Computed values

| Formula | System | Functional | Remark | Result |
|---|---|---|---|---|
| amorphous SiO₂ surface with an OH density of 4.1 nm⁻² | HfCl4 adsorbed on a full inhibitor layer of 2,2,6,6-tetramethyl-3,5-heptanedione (enol) (bound by Hthd + OH* → C11H19O2* + H2O; 1.4 per nm²), less one molecule per cell,, 1.45 nm² slab cell, gas phase at 10 Pa | transition-state theory on optB88-vdW//r²SCAN+rVV10 | not checked against measurements; one patch of a glass that a learned potential made; the slab has a lower form; with estimated vibrations | log10(θ) at adsorption-desorption equilibrium for the intact molecule, 250 °C, reactions ignored -0.1 |
| bare Ru(0001) | HfCl4 adsorbed on a full inhibitor layer of trichloro(propyl)silane (bound by Si(nPr)Cl3 → SiC3H7Cl* + 2 Cl*; 1.3 per nm²), less one molecule per cell,, 1.57 nm² cell, gas at 10 Pa | transition-state theory on rev-vdW-DF2//r²SCAN+rVV10 | not checked against measurements; with estimated vibrations | log10(θ) at adsorption-desorption equilibrium for the intact molecule, 250 °C, reactions ignored 0.0 |
| amorphous MoO₃ with 4.1 OH/nm² (model of the native oxide on Mo) | tetrakis(tert-butoxo)hafnium adsorbed, 1.46 nm² slab cell, gas phase at 10 Pa | transition-state theory on optB88-vdW//r²SCAN+rVV10 | not checked against measurements; one patch of a glass that a learned potential made | log10(θ) at adsorption-desorption equilibrium for the intact molecule, 250 °C, reactions ignored -5.4 |
| pristine Mo(110) | bis(ethylbenzene)molybdenum adsorbed on a full inhibitor layer of (dimethylamino)trimethylsilane (bound by SiMe3(NMe2) → SiC5H14N* + ½ H2; 2.0 per nm²), 1.54 nm² slab cell, gas phase at 10 Pa | transition-state theory on rev-vdW-DF2//r²SCAN+rVV10 | not checked against measurements; a structure isn't fully relaxed; with estimated vibrations | log10(θ) at adsorption-desorption equilibrium for the intact molecule, 250 °C, reactions ignored -9.2 |
| pristine W(110) | trimethylaluminium adsorbed on a full inhibitor layer of acetic acid (bound by AcOH → C2H3O2* + ½ H2; 7.4 per nm²), 1.48 nm² slab cell, gas phase at 10 Pa | transition-state theory on optB88-vdW//r²SCAN+rVV10 | not checked against measurements; with estimated vibrations | log10(θ) at adsorption-desorption equilibrium for the intact molecule, 250 °C, reactions ignored -2.8 |
| amorphous HfO₂ surface with an OH density of 6.7 nm⁻² | bis(cyclopentadienyl)dimethylhafnium adsorbed on a full inhibitor layer of butanethiol (bound by BuSH + OH* → C4H9S* + H2O; 3.3 per nm²), less one molecule per cell,, 1.19 nm² slab cell, gas phase at 10 Pa | transition-state theory on HSE06-D3(BJ)//r²SCAN+rVV10 | not checked against measurements; one patch of a glass that a learned potential made; with estimated vibrations | log10(θ) at adsorption-desorption equilibrium for the intact molecule, 250 °C, reactions ignored -6.0 |
| amorphous Si₃N₄ with surface densities of 4.3 NH₂ and 4.3 NH per nm² | tetraisopropoxohafnium adsorbed, 2.33 nm² slab cell, gas phase at 10 Pa | transition-state theory on rev-vdW-DF2//r²SCAN+rVV10 | not checked against measurements; one patch of a glass that a learned potential made; the slab has a lower form | log10(θ) at adsorption-desorption equilibrium for the intact molecule, 250 °C, reactions ignored -3.9 |
| Cu native-oxide surrogate, Cu₂O(100) with 5.6 bridging OH per square nanometer | MoCl5 adsorbed on a full inhibitor layer of (dimethylamino)trimethylsilane (bound by SiMe3(NMe2) + H* → SiC3H9* + C2H7N; 2.8 per nm²), less one molecule per cell,, 1.43 nm² slab cell, gas phase at 10 Pa | transition-state theory on HSE06-D3(BJ)//r²SCAN+rVV10 | not checked against measurements; its electronic state is in doubt; with estimated vibrations | log10(θ) at adsorption-desorption equilibrium for the intact molecule, 400 °C, reactions ignored 0.0 |
| AlN(0001) with a mixed 3:1 NH₂:NH₃ termination, one group on every top Al atom | RuO4 adsorbed, 1.00 nm² slab cell, gas phase at 10 Pa | transition-state theory on rev-vdW-DF2//r²SCAN+rVV10 | not checked against measurements; the polar slab has an unscreened field | log10(θ) at adsorption-desorption equilibrium for the intact molecule, 250 °C, reactions ignored -8.1 |
| pristine Cu(111) | (diisopropylamino)silane adsorbed, 0.88 nm² slab cell, gas phase at 10 Pa | transition-state theory on rev-vdW-DF2//r²SCAN+rVV10 | this method missed its lab check on desorption | log10(θ) at adsorption-desorption equilibrium for the intact molecule, 250 °C, reactions ignored -7.4 |
| clean C54-TiSi₂(001) surface | MoO2Cl2 adsorbed on a full inhibitor layer of butanal (bound by butanal → C4H7O* + H*; 3.8 per nm²), less one molecule per cell,, 1.57 nm² slab cell, gas phase at 10 Pa | transition-state theory on rev-vdW-DF2//r²SCAN+rVV10 | not checked against measurements; the slab has a lower form; with estimated vibrations | log10(θ) at adsorption-desorption equilibrium for the intact molecule, 400 °C, reactions ignored 0.0 |
| chlorine-passivated Si₀.₅Ge₀.₅(100)-(2×1) surface with a single Cl on every dimer atom | SiHCl3 adsorbed, 1.22 nm² slab cell, gas phase at 10 Pa | transition-state theory on r²SCAN+rVV10 | not checked against measurements; one random arrangement of the alloy | log10(θ) at adsorption-desorption equilibrium for the intact molecule, 250 °C, reactions ignored -10.1 |